DFT results

| Crystal | Symmetry | Case | Theory | Remark | Result |
|---|---|---|---|---|---|
| tetragonal V2Sb | I4/mmm | - | PET-OMat-S (machine-learned potential) | - | energy of formation -0.04 eV per atom |
| Li2CuSbS4 | Pc | -1% biaxial strain in the (001) plane | PBEsol | - | volume 20.6 Å³ per atom |
| hexagonal Pu2Co | P-62m | under biaxial strain of +1.2% in the (0001) plane | CHGNet 0.3.0 (machine-learned potential) | - | volume 21.0 Å³ per atom |
| triclinic Y3CuSe6 | P-1 | under uniaxial strain of +3% in the [001] direction | PET-MAD-S 1.6 (machine-learned potential) | - | energy relative to the unstrained cell 3.867 meV/atom; uniaxial stress, positive in tension 1.637 GPa |
| LaInSeTe | R3m | - | TPSS | - | mean electron mass 0.78 electron masses |
| orthorhombic nitrogen | Cmcm | - | HSE06+D3 | doubtful | hole mass (harmonic mean over directions) 5.603 m_e |
| orthorhombic CdZn3SeTe3 | Amm2 | - | Stillinger-Weber (force field) | - | shear modulus (Hill average) 26.09 GPa; Young's modulus (Hill average) 68.85 GPa; Poisson's ratio (Hill average) 0.320; longitudinal speed of sound in a polycrystal 4.162 km/s; transverse speed of sound in a polycrystal 2.143 km/s; elastic Debye temperature 234.9 K |
| tetragonal Cs2InCl5 | P4/mmm | under uniaxial strain of +1% in the [100] direction | LDA | doubtful: the pseudopotential, basis or grid may have caused an error | mean electron mass 1.03 electron masses |
| monoclinic Au3AgSn3 | Cm | under biaxial strain of +1% in the (100) plane | r2SCAN | - | volume 22.3 Å³ per atom |
| AcInOSe2 | P4/nmm | - | MACE-MPA-0 (machine-learned potential) | - | energy of formation -1.85 eV per atom |
| orthorhombic La4Ge2SSe | Imma | ordering with Imma symmetry, 62% of pairs unlike | rMS-RPBEl | doubtful: it includes the strain energy of another functional's geometry | energy relative to the P2/m order -11.00 meV/atom |
| CaPdAgSi2 | I-4m2 | - | rMS-RPBEl | - | energy of formation -0.50 eV per atom |